formula  symmetry  system  experimental value  method  remark  formation energy from the elements [eV atom⁻¹]
Lu5SbBi4  No. 87  -  -  MACE-MPA-0 (machine-learned potential)  -  -0.79
Zr4FeNi  I422  -  -  r²SCAN  -  -0.12
Ca2PdPtAu2Al4  No. 38  -  -  PET-OMat-S (machine-learned potential)  -  -0.78
cadmium selenide  No. 194  starting model isostructural with NiAs  CdSe (α, P63mc): formation enthalpy = -147.1 kJ/mol (298.15 K, third-law evaluation, Knudsen effusion vapour pressure)  rSCAN  doubtful: it includes the strain energy of another functional's geometry  -0.61
FeNb2TeS5  No. 8  -  -  r2SCAN+rVV10  -  -0.90
PdCoCu4  No. 47  -  -  SevenNet-l3i5 (machine-learned potential)  -  0.00
CuCNTe  No. 186  -  -  LDA  -  0.37
In2CuMnS4  No. 38  -  -  r²SCAN  -  -0.66
Pt4CoRuCu8  P2/m  -  -  PBEsol  -  0.00
SrNb6O16  Amm2  -  -  r2SCAN+rVV10  -  -3.01
Sn4SbAs2  No. 1  -  -  PET-OMat-S (machine-learned potential)  -  0.00
SrCuIn3  No. 107  -  -  r²SCAN  -  -0.39
Mg4CdTe5  P3m1  -  -  r²SCAN  -  -0.96
MoMn3Te8  No. 166  -  -  r2SCAN+rVV10  doubtful  -0.32
Na2MgSnCl6  No. 146  -  -  HSE06  doubtful: it includes the strain energy of another functional's geometry  -1.64
C10Br8  P21/c  -  -  SevenNet-0+D3(BJ) (machine-learned potential)  -  0.07
YAgAl  No. 189  -  -  HSE06  -  -0.46
ordered Nb0.75Ta0.25Co  No. 123  -  -  MACE-MPA-0 (machine-learned potential)  doubtful: it relaxed to a cell whose proportions differ from the given one's by over 8%  -0.05
Zr2TiGe2  P4/mbm  -  -  PET-OMAD-S (machine-learned potential)  -  -0.86
Sn3Pb3S2Te4  No. 6  -  -  PBEsol  -  -0.37
Sr2Ni2SiGe5  No. 38  -  -  r²SCAN  -  -0.46
CsRbK4I6  No. 12  -  -  PBEsol  -  -1.63
BaAuSn  No. 187  -  -  SG4  -  -0.70
As10Te3  No. 166  -  -  PET-MAD-S 1.6 (machine-learned potential)  doubtful: it includes the strain energy of another functional's geometry  0.07